* Hg3CdS4 [I-42m], (001) surface, ending in half a plane of Hg over 2 S: r2SCAN+rVV10 γ_surf 0.3 J m-2
* InGeS3 [C2/m], (20-1) face, S-terminated, with InS beneath: r2SCAN+rVV10 γ_surf 0.2 J m-2
* CaRh2P2 [I4/mmm], (101) face, P-terminated, with Rh beneath: DFT-r2SCAN γ_surf 1.0 J m-2
* ZrVO4 [P2/c], (010) face, terminated by 2 O, with Zr beneath: r2SCAN+U γ_surf 0.9 J m-2
* Ta2AlC MAX phase [P63/mmc], (10-10) surface, ending in half a plane of C over Ta2Al: DFT-r2SCAN γ_surf 2.9 J m-2
* InVO4 [Cmcm], (110) surface, ending in half a plane of In over O: DFT-r2SCAN γ_surf 1.3 J m-2
* HgCd4O5 [I4/m], (310) face, HgCd4O5-terminated, with HgCd4O5 beneath: DFT-r2SCAN γ_surf 0.6 J m-2
* Sc5Ge2Te2 [Cmce], (001) face, terminated by half a layer of ScTe2, with Ge beneath: DFT-r2SCAN γ_surf 1.1 J m-2
* Ba2BiSb2 [Immm], (011) surface, ending in Sb over Ba: r2SCAN+rVV10 γ_surf 0.5 J m-2
* LaAu2Si2 [I4/mmm], (001) face, terminated by half a layer of Au, with Si beneath: DFT-r2SCAN γ_surf 1.2 J m-2
* Sm2(CN2)3 [C2/m], (110) face, CN2-terminated, with Sm beneath: DFT-r2SCAN γ_surf 0.7 J m-2
* Ba3P2S8 [P-3m1], (10-10) face, terminated by half a layer of Ba, with 2 S beneath: r2SCAN+rVV10 γ_surf 0.4 J m-2
* Dy2Al3Si2 [C2/m], (001) face, Si-terminated, with Dy beneath: DFT-r2SCAN γ_surf 1.3 J m-2
* Ca2Mn3O8 [C2/m], (100) face, Ca-terminated, with 4 O beneath: r2SCAN+U γ_surf 1.1 J m-2
* ZnC4N2S4O8F12 [P2_1/c], (10-1) face, terminated by F (out of OF), with F (out of NF), C, F, O, SF, O, N (out of NF), CF, O (out of OF), F, O, S, Zn, S, O, F, OF, CF, NF, C, O, F, SF, O, O, SF, F, O, C, NF, CF, OF and F beneath: r2SCAN+rVV10 γ_surf 0.1 J m-2
* Al2BiSb [I-42d], (001) face, terminated by half a layer of Al, with BiSb beneath: r2SCAN+rVV10 γ_surf 0.8 J m-2
* BaNi2(AsO4)2 [R-3], (01-15) surface, ending in O over O: r2SCAN+U γ_surf 0.8 J m-2
* C40 TaGe2 [P6422], (11-21) surface, ending in TaGe2 over TaGe2 and TaGe2: DFT-r2SCAN γ_surf 1.5 J m-2
* orthorhombic CoTe2, (010) face, Te-terminated, with Co beneath: DFT-r2SCAN γ_surf 0.5 J m-2
* Ta3Te2 [I4/mmm], (001) face, Te-terminated, with Ta beneath: r2SCAN+rVV10 γ_surf 0.2 J m-2
* Cu2FeSiSe4 [I-42m], (101) surface, ending in half a plane of Fe over Se: DFT-r2SCAN γ_surf 0.5 J m-2
* GeVTe6 [C2/m], (100) face, terminated by 2 Te, with 2 Te and Te beneath: r2SCAN+rVV10 γ_surf 0.2 J m-2
* L10 CoNi, (101) face, CoNi-terminated, with CoNi beneath: DFT-r2SCAN γ_surf 2.3 J m-2
* rock-salt YP [Fm-3m], (100) face, YP-terminated, with YP beneath: DFT-r2SCAN γ_surf 0.8 J m-2
* natalyite (NaVSi2O6), (100) face, terminated by half a layer of NaV, with O beneath: r2SCAN+U γ_surf 1.2 J m-2
* HfGeO4 [I4_1/a], (101) face, O-terminated, with Ge beneath: DFT-r2SCAN γ_surf 1.9 J m-2
* CsTl [Fddd], (011) face, Cs-terminated, with Cs and Cs beneath: DFT-r2SCAN γ_surf 0.2 J m-2
* Mn2Al13 [P-1], (010) face, Al-terminated, with MnAl2 beneath: DFT-r2SCAN γ_surf 1.3 J m-2
* ZrMo2O8 [P-3m1], (0001) face, O-terminated, with Mo beneath: r2SCAN+rVV10 γ_surf 0.2 J m-2
* RbVBr3 [P6_3cm], (10-10) face, terminated by half a layer of Br, with RbVBr beneath: r2SCAN+U+rVV10 γ_surf 0.2 J m-2
* BeGeSb2 [I-42d], (110) face, Sb-terminated, with BeGe beneath: r2SCAN+rVV10 γ_surf 0.9 J m-2
* MgNi2O3 [Immm], (010) face, MgNi2O3-terminated, with MgNi2O3 beneath: r2SCAN+U γ_surf 1.1 J m-2